* MoOCl3 adsorbed on Mo(110) precovered with 10.7 Si per nm², 1.12 nm² cell: RPBE//rev-vdW-DF2 (remark: the same calculation in rev-vdW-DF2 missed its lab check on clean surfaces; the surface itself rearranges) E$_{ad}$ (negative = bound) -0.65 eV